PET-MAD-S 1.6 (machine-learned potential) predicts that Ru3GeSi2 (#123) has a heat of formation of -0.51 eV/atom.

rVV10 predicts that the vanadium cadmium iodide VCdI4 (#12) has an average volume per atom of 34.5 Å³ per atom.